DFT results

Formula, Space group, Case, Functional, Result, experiment
delta1-MoN, -, (0001) plane strained biaxially by +0.8%, r2SCAN meta-GGA, lattice parameter a 2.885 Å; c lattice constant 2.827 Å; mass per unit volume 8.965 g/cm^3; average nearest-neighbor distance ⟨dNN⟩ 2.184 Å; shortest N–neighbor distance in the first coordination shell 2.184 Å; maximum distance from N to its first-shell neighbors 2.184 Å, "unstrained MoN (Bh, P-6m2): a = 2.87, c = 2.81 Å; unstrained MoN (hexagonal): density = 9.2 g/cm³ (298 K)"
TiNb3Ru8Al4, "R-3m, no. 166", (0001) plane strained biaxially by +1.2%, DFT (PBEsol), lattice parameter a 4.366 Å; c lattice constant 41.83 Å; mass per unit volume 8.967 g/cm^3; average nearest-neighbor distance ⟨dNN⟩ 2.599 Å; shortest Ru–neighbor distance in the first coordination shell 2.570 Å; maximum distance from Ru to its first-shell neighbors 2.679 Å, -
NaBiZr2O6, "R3, no. 146", at 4 GPa, DFT-LDA, lattice parameter a 5.621 Å; c lattice constant 13.99 Å; mass per unit volume 6.643 g/cm^3; average nearest-neighbor distance ⟨dNN⟩ 2.090 Å; avg. NN distance at the Zr site (6 neighbors) 2.078 Å, -
W3Mo3B2P2, "Amm2, no. 38", (001) plane strained biaxially by +2%, DFT (PBEsol), lattice parameter a 3.133 Å; b lattice parameter 9.955 Å; c lattice constant 8.316 Å; mass per unit volume 11.82 g/cm^3; average nearest-neighbor distance ⟨dNN⟩ 2.245 Å; shortest W–neighbor distance in the first coordination shell 2.316 Å, -
PbHf3Se8, "Cmmm, no. 65", uniaxial strain ∥ [010]: +1.5%, DFT (PBEsol), lattice parameter a 9.008 Å; b lattice parameter 9.225 Å; c lattice constant 7.799 Å; mass per unit volume 7.043 g/cm^3; average nearest-neighbor distance ⟨dNN⟩ 2.619 Å; shortest Hf–neighbor distance in the first coordination shell 2.564 Å, -
CuInI4, "P2/m, no. 10", at 1.5 GPa, r2SCAN+D3(BJ), lattice parameter a 6.542 Å; b lattice parameter 4.084 Å; c lattice constant 7.012 Å; mass per unit volume 6.082 g/cm^3; average nearest-neighbor distance ⟨dNN⟩ 2.840 Å; avg. NN distance at the In site (6 neighbors) 2.913 Å, -
Al5InSb6, "P31m, no. 157", (0001) plane strained biaxially by +1%, DFT-LDA, lattice parameter a 7.621 Å; c lattice constant 7.143 Å; mass per unit volume 4.531 g/cm^3; average nearest-neighbor distance ⟨dNN⟩ 2.672 Å; shortest Sb–neighbor distance in the first coordination shell 2.653 Å; maximum distance from Sb to its first-shell neighbors 2.799 Å, -
Pd6AlBBi, P-6, -1.2% uniaxial strain along [0001], r2SCAN meta-GGA, lattice parameter a 7.098 Å; c lattice constant 3.094 Å; mass per unit volume 10.89 g/cm^3; average nearest-neighbor distance ⟨dNN⟩ 2.412 Å; shortest Pd–neighbor distance in the first coordination shell 2.231 Å; maximum distance from Pd to its first-shell neighbors 2.493 Å, -
Pd4Au3Ag, "C2/m, no. 12", (100) plane strained biaxially by -1.5%, DFT (PBE), lattice parameter a 12.65 Å; b lattice parameter 2.811 Å; c lattice constant 9.301 Å; mass per unit volume 14.27 g/cm^3; average nearest-neighbor distance ⟨dNN⟩ 2.810 Å; shortest Pd–neighbor distance in the first coordination shell 2.809 Å, -
CdSnMgO3, "Pmm2, no. 25", at 12 GPa, DFT (PBEsol), lattice parameter a 3.131 Å; b lattice parameter 14.53 Å; c lattice constant 3.168 Å; mass per unit volume 6.991 g/cm^3; average nearest-neighbor distance ⟨dNN⟩ 2.095 Å, -
HfMo3N4, "P2/m, no. 10", -, DFT (PBE), lattice parameter a 5.002 Å; b lattice parameter 2.927 Å; c lattice constant 5.747 Å; mass per unit volume 10.31 g/cm^3; average nearest-neighbor distance ⟨dNN⟩ 2.195 Å; conventional unit cell angle β 90.20 °, -
Zn3InAlO6, "R3m, no. 160", (0001) plane strained biaxially by -0.5%, r2SCAN meta-GGA, lattice parameter a 3.236 Å; mass per unit volume 5.738 g/cm^3; average nearest-neighbor distance ⟨dNN⟩ 1.952 Å; shortest O–neighbor distance in the first coordination shell 1.868 Å; maximum distance from O to its first-shell neighbors 2.177 Å; lattice strain perpendicular to the (0001) planes 0.410 %, -